Calculated properties

## BaSrNiCu (R3m)
r²SCAN+rVV10 results
shear modulus of elasticity: 9.1 GPa
tensile modulus: 24.3 GPa
Poisson ratio (ν): 0.33
calculated density: 4.60 g cm⁻³
modulus of hydrostatic compression: 22.5 GPa
universal anisotropy index (5G_V/G_R + K_V/K_R − 6): 4.3

## Y₄ScAg₃ (Pmmm)
r2SCAN results
shear modulus of elasticity: 23.9 GPa
tensile modulus: 63.5 GPa
Poisson ratio (ν): 0.33
calculated density: 6.03 g cm⁻³
modulus of hydrostatic compression: 61.4 GPa
universal anisotropy index (5G_V/G_R + K_V/K_R − 6): 0.88

## SmPdTl (P-62m)
r2SCAN results
shear modulus of elasticity: 30.9 GPa
tensile modulus: 83.2 GPa
Poisson ratio (ν): 0.34
calculated density: 11.2 g cm⁻³
modulus of hydrostatic compression: 89.0 GPa
universal anisotropy index (5G_V/G_R + K_V/K_R − 6): 0.17

## LaRhSi₃ (I4mm)
r2SCAN results
shear modulus of elasticity: 65.8 GPa
tensile modulus: 167 GPa
Poisson ratio (ν): 0.27
calculated density: 6.01 g cm⁻³
modulus of hydrostatic compression: 121 GPa
universal anisotropy index (5G_V/G_R + K_V/K_R − 6): 0.03

## Sr₈In₂P (C2/m)
r2SCAN results
shear modulus of elasticity: 8.8 GPa
tensile modulus: 22.6 GPa
Poisson ratio (ν): 0.28
calculated density: 3.24 g cm⁻³
modulus of hydrostatic compression: 16.6 GPa
universal anisotropy index (5G_V/G_R + K_V/K_R − 6): 1.7

## PdTi4Se8 (R-3m)
r2SCAN results
shear modulus of elasticity: 11.9 GPa
tensile modulus: 32.9 GPa
Poisson ratio (ν): 0.39
calculated density: 5.35 g cm⁻³
modulus of hydrostatic compression: 46.0 GPa
universal anisotropy index (5G_V/G_R + K_V/K_R − 6): 76

## La₂Pd₂Al (Immm)
r2SCAN results
shear modulus of elasticity: 25.2 GPa
tensile modulus: 68.6 GPa
Poisson ratio (ν): 0.36
calculated density: 7.39 g cm⁻³
modulus of hydrostatic compression: 81.3 GPa
universal anisotropy index (5G_V/G_R + K_V/K_R − 6): 0.19

## Ti₆NbSb (Amm2)
r2SCAN results
shear modulus of elasticity: 40.3 GPa
tensile modulus: 108 GPa
Poisson ratio (ν): 0.34
calculated density: 5.87 g cm⁻³
modulus of hydrostatic compression: 113 GPa
universal anisotropy index (5G_V/G_R + K_V/K_R − 6): 2.4

## Ca₂Nb₂O₇ (P-1)
r2SCAN results
shear modulus of elasticity: 33.9 GPa
tensile modulus: 89.7 GPa
Poisson ratio (ν): 0.32
calculated density: 3.86 g cm⁻³
modulus of hydrostatic compression: 83.5 GPa
universal anisotropy index (5G_V/G_R + K_V/K_R − 6): 1.1
experiment: Ca2Nb2O7 (phase not stated): density = 4.496 g/cm³ (from XRD lattice parameters)

## La₂Te₂S (Cmc2₁)
r²SCAN+rVV10 results
shear modulus of elasticity: 21.1 GPa
tensile modulus: 55.7 GPa
Poisson ratio (ν): 0.32
calculated density: 5.66 g cm⁻³
modulus of hydrostatic compression: 50.6 GPa
universal anisotropy index (5G_V/G_R + K_V/K_R − 6): 0.42

## CaScPd2Ga2 (P-3m1)
r2SCAN results
shear modulus of elasticity: 28.4 GPa
tensile modulus: 75.9 GPa
Poisson ratio (ν): 0.34
calculated density: 6.21 g cm⁻³
modulus of hydrostatic compression: 70.4 GPa
universal anisotropy index (5G_V/G_R + K_V/K_R − 6): 0.49

## CaPdCu₄ (F-43m)
r2SCAN results
shear modulus of elasticity: 46.3 GPa
tensile modulus: 122 GPa
Poisson ratio (ν): 0.32
calculated density: 7.70 g cm⁻³
modulus of hydrostatic compression: 113 GPa
universal anisotropy index (5G_V/G_R + K_V/K_R − 6): 0.05

## YCr₂Si₂C (P4/mmm)
r2SCAN results
shear modulus of elasticity: 106 GPa
tensile modulus: 259 GPa
Poisson ratio (ν): 0.22
calculated density: 5.20 g cm⁻³
modulus of hydrostatic compression: 151 GPa
universal anisotropy index (5G_V/G_R + K_V/K_R − 6): 0.12

## NbPdCu (P-6m2)
r2SCAN results
shear modulus of elasticity: 60.6 GPa
tensile modulus: 165 GPa
Poisson ratio (ν): 0.36
calculated density: 9.90 g cm⁻³
modulus of hydrostatic compression: 195 GPa
universal anisotropy index (5G_V/G_R + K_V/K_R − 6): 1.1

## Ag₃AlF₆ (C2/m)
r2SCAN results
shear modulus of elasticity: 15.3 GPa
tensile modulus: 42.8 GPa
Poisson ratio (ν): 0.40
calculated density: 5.99 g cm⁻³
modulus of hydrostatic compression: 62.1 GPa
universal anisotropy index (5G_V/G_R + K_V/K_R − 6): 3.9

## Ba2ZnAl7 (P-4m2)
r2SCAN results
shear modulus of elasticity: 35.2 GPa
tensile modulus: 86.8 GPa
Poisson ratio (ν): 0.23
calculated density: 3.76 g cm⁻³
modulus of hydrostatic compression: 53.7 GPa
universal anisotropy index (5G_V/G_R + K_V/K_R − 6): 0.13

## LiRhF₆ (R-3)
r2SCAN results
shear modulus of elasticity: 18.5 GPa
tensile modulus: 43.3 GPa
Poisson ratio (ν): 0.17
calculated density: 3.87 g cm⁻³
modulus of hydrostatic compression: 20.5 GPa
universal anisotropy index (5G_V/G_R + K_V/K_R − 6): 0.87

## Cs₂RbBiF₆ (Fm-3m)
r2SCAN results
shear modulus of elasticity: 6.8 GPa
tensile modulus: 18.8 GPa
Poisson ratio (ν): 0.39
calculated density: 4.74 g cm⁻³
modulus of hydrostatic compression: 28.7 GPa
universal anisotropy index (5G_V/G_R + K_V/K_R − 6): 35

## La₂Pt₆Ga (C2/m)
r2SCAN results
shear modulus of elasticity: 48.5 GPa
tensile modulus: 132 GPa
Poisson ratio (ν): 0.36
calculated density: 14.6 g cm⁻³
modulus of hydrostatic compression: 154 GPa
universal anisotropy index (5G_V/G_R + K_V/K_R − 6): 0.50

## CrRu₄Al₃ (I4/mmm)
r2SCAN results
shear modulus of elasticity: 123 GPa
tensile modulus: 316 GPa
Poisson ratio (ν): 0.28
calculated density: 8.52 g cm⁻³
modulus of hydrostatic compression: 242 GPa
universal anisotropy index (5G_V/G_R + K_V/K_R − 6): 0.00

## BaMgSi (Pnma)
r2SCAN results
shear modulus of elasticity: 22.3 GPa
tensile modulus: 55.0 GPa
Poisson ratio (ν): 0.23
calculated density: 3.76 g cm⁻³
modulus of hydrostatic compression: 29.2 GPa
universal anisotropy index (5G_V/G_R + K_V/K_R − 6): 3.8
experiment: BaMgSi (anti-PbFCl type, P4/nmm): density = 3.76 g/cm³ (from cell volume, X-ray)

## Nb₂Ru₂In (Cmcm)
r2SCAN results
shear modulus of elasticity: 95.4 GPa
tensile modulus: 248 GPa
Poisson ratio (ν): 0.30
calculated density: 10.2 g cm⁻³
modulus of hydrostatic compression: 209 GPa
universal anisotropy index (5G_V/G_R + K_V/K_R − 6): 0.10

## Sc₃IrIn₃Ge₂ (P-62m)
r2SCAN results
shear modulus of elasticity: 56.6 GPa
tensile modulus: 143 GPa
Poisson ratio (ν): 0.26
calculated density: 7.55 g cm⁻³
modulus of hydrostatic compression: 98.8 GPa
universal anisotropy index (5G_V/G_R + K_V/K_R − 6): 0.09

## Sr₂CaPtO₆ (P2₁/c)
r2SCAN results
shear modulus of elasticity: 51.8 GPa
tensile modulus: 136 GPa
Poisson ratio (ν): 0.32
calculated density: 6.09 g cm⁻³
modulus of hydrostatic compression: 123 GPa
universal anisotropy index (5G_V/G_R + K_V/K_R − 6): 0.42